First-principles data

[r2SCAN+D3(BJ)] TaWS2Se2 (space group #156), neutral Ta_W, simulation box of 24 atoms: mean outward NN displacement Δr around the defect = 0.025 Å, maximum host-atom displacement Δr_max = 0.033 Å
[r²SCAN] ordered PbGe2.5Si2.5 (space group #156), neutral V_Si (site 5 of 5), simulation box of 36 atoms: mean outward NN displacement Δr around the defect = -0.431 Å, maximum host-atom displacement Δr_max = 0.487 Å
[r²SCAN] Li6VCl8 Suzuki phase, neutral Vac_Cl (6-fold site), simulation box of 30 atoms: mean outward NN displacement Δr around the defect = -0.005 Å, maximum host-atom displacement Δr_max = 0.032 Å
[GGA-PBEsol] ordered Ta0.5Nb0.5Co2 (space group #216), neutral V_Nb, simulation box of 24 atoms: mean outward NN displacement Δr around the defect = -0.046 Å, maximum host-atom displacement Δr_max = 0.284 Å